Calculated properties

## Ti₆MoFe₅ in Cmmm, No. 65
DFT (r2SCAN) results
resistivity times mean free path along worst axis: 15.5 ×10⁻¹⁶ Ω m²
spin polarisation of current: -25 %

## Sr₂AuIn₅ in Cmcm, No. 63
DFT (r2SCAN) results
reflectance (450 nm): 61 %
reflectance (550 nm): 59 %
reflectance (633 nm): 62 %
reflectance (650 nm): 62 %

## SrLa₃VO₈ in Cmcm, No. 63
r2SCAN+SOC results
valence spin splitting: 0.00 meV
valence spin splitting coefficient α: 0.00 eV Å
conduction spin splitting: 0.00 meV
conduction spin splitting coefficient α: 0.00 eV Å

## FeCo8Ir2 in C2/m
r2SCAN+SOC results
magnetic anisotropy constant: 8.38 MJ/m³
magnetic anisotropy energy: 0.75 meV per magnetic atom
magnetic anisotropy field: 12 T
magnetic hardness parameter: 1.86
bound on the energy product: 607 kJ/m³
spin magnetisation: 1.75 T

## Ag₂SnSe₃ in Fdd2, No. 43
r2SCAN+rVV10 results
energy above hull: 18 meV/atom
cohesive energy: 3.25 eV/atom
density: 6.02 g/cm³
formation energy with spin-orbit coupling: -0.265 eV/atom
measured: Ag2SnSe3 (cubic): density 7.05 g/cm³ (synthesized at 6.5 GPa and 1000 C, X-ray density)

## BaAl2As2O7 in R32
DFT (r2SCAN) results
bulk modulus: 69 GPa

## BaCa₂Mg in I4/mmm, No. 139
DFT (r2SCAN) results
absorption of a small sphere in water (400 to 700 nm): 44 μm²/μm³
absorption of a small sphere in water (700 to 1350 nm): 7.2 μm²/μm³

## AcFePH in P4/nmm, No. 129
DFT (r2SCAN) results
mean Bader charge (Ac): 1.80 e
mean Bader charge (Fe): 0.46 e
mean Bader charge (P): -1.55 e
mean Bader charge (H): -0.72 e